First-principles data

Formula; Space group; Method; Volume per atom [Å^3/atom]
AsBaCdF; P4/nmm; r²SCAN; 23
RbTaS3; Pna21; r²SCAN+rVV10; 26
Y2MgFe3; R-3m; r²SCAN; 19
Ca₂GeO₆Ti; R3̄; HSE; 11